Calculated properties

PBEsol+D3(BJ) gives NaCdI3 (space group R-3) (+2% biaxial strain in the (0001) plane) a me* of 0.26 m_e.

DFT-PBEsol predicts that Cu2ZnSiS4 (space group Pmn21) (+4.5% uniaxial strain along [010], other dimensions held) has a me* of 0.19 m_e.

rVV10 gives C₇H₆N₂ (space group P2₁) (at 1.5 GPa) a me* of 2.74 m_e.

DFT-PBEsol predicts that cotunnite HfO2 (space group Pnma) (+1.5% biaxial strain in the (001) plane) has a me* of 0.82 m_e.

HSEsol predicts that As1 Li6 Sb1 (space group P-6m2) has a me* of 0.27 m_e.

DFT-PBEsol predicts that Br2 Cu1 Fe1 I2 (space group P1) (+2% biaxial strain in the (001) plane, other dimensions held) (remark: doubtful: two programs disagree under PBEsol) has a me* of 3.48 m_e.

rev-vdW-DF2 predicts that Ba1 In2 O4 (space group R-3m) has a me* of 0.37 m_e.

DFT-HSE06 gives tetragonal scheelite BiVO₄ (-2% uniaxial strain along [001]) a me* of 1.08 m_e.

SCAN+rVV10 predicts that Ba4 Cd1 O5 (space group I4/m) (on the lattice of Ba4SrO5) has a me* of 0.40 m_e.

EV93 gives Ba2 Ca1 Sb2 (space group P-3m1) a me* of 0.43 m_e.

r2SCAN+D3(BJ) predicts that C₁₆H₄I₄N₄ (space group P-1) (remark: doubtful) has a me* of 4.22 m_e.

DFT (LDA) predicts that Br1 Cl1 H2 O2 Pb1 Sr1 (space group P3m1) (+1.6% uniaxial strain along [11-20]) has a me* of 0.44 m_e.

rMS-RPBEl predicts that alpha-cristobalite SiO₂ (space group P4₁2₁2) (+4.5% shear strain between [001] and [110]) has a me* of 0.56 m_e. Experiment gives SiO2 (amorphous) an electron mass of 0.5 m_e (film, tunnelling effective mass, thermally grown thin oxide, Fowler-Nordheim tunnelling).

MGGAC gives 3R-LaCuO₂ (+1.6% biaxial strain in the (10-10) plane) a me* of 0.77 m_e.

DFT-HSE06 gives N2 O1 Ta1 Y1 (space group Pmc2₁) (remark: doubtful) a me* of 1.02 m_e.

rVV10 predicts that P (space group R-3m) (at 2 GPa) has a me* of 0.35 m_e. Experimentally, P (black phosphorus, Cmce) at ambient pressure has an electron mass of 0.12 m_e (single crystal, cyclotron mass, field perpendicular to bc plane, 10.4 meV, cyclotron resonance).

r2SCAN+D3(BJ) predicts that GeIBr2 (space group C2/m) has a me* of 1.20 m_e.

mBJ predicts that F4 Sn1 (space group C2/c) (at 2 GPa) has a me* of 0.71 m_e.

r2SCAN+D4 predicts that C₇H₄F₂Se (space group P2₁/m) (at 1 GPa) has a me* of 1.27 m_e.

DFT-r2SCAN gives Ge1 N8 Pb1 Si4 (space group I-4) a me* of 0.43 m_e.

DFT-PBEsol gives Ba1 Hf1 S4 Sr1 (space group Cmmm) (remark: doubtful) a me* of 0.23 m_e.

DFT-r2SCAN predicts that Ba1 F6 Sn1 (space group Fm-3m) (+1.6% biaxial strain in the (111) plane) has a me* of 0.73 m_e.

DFT-r2SCAN gives gamma-MgH2 (space group Pbcn) a me* of 0.53 m_e.

DFT-HSE06 gives Mg3 Se4 Te2 Zn3 (space group P3m1) (on the lattice of Mg3Cd3Se4Te2) a me* of 0.15 m_e.

DFT-PBEsol gives anti-Ruddlesden–Popper Ca₄Bi₂O (+4.5% biaxial strain in the (100) plane, other dimensions held) a me* of 0.22 m_e.

DFT (LDA) predicts that H1 Na1 S1 (space group Cmme) has a me* of 0.38 m_e.

DFT-r2SCAN predicts that Al1 B2 Ga5 N8 (space group P3m1) has a me* of 0.31 m_e.

LMBJ gives Ca1 O3 Pt1 (space group Cmcm) (remark: doubtful) a me* of 1.42 m_e.

DFT-HSE06 predicts that Br2 I2 Rb2 Sn1 (space group I4/mmm) (on the lattice of Rb2GeBr2I2) has a me* of 0.14 m_e.

DFT-r2SCAN gives As2 Ba3 Bi1 Na3 (space group P-62m) (at 4.5 GPa) a me* of 0.29 m_e.

DFT (LDA) predicts that M-YNbO₄ (+1.12% shear strain between [100] and [010]) has a me* of 1.21 m_e.

DFT-PBEsol gives H5 Ir1 Sr2 (space group I4mm) a me* of 0.59 m_e.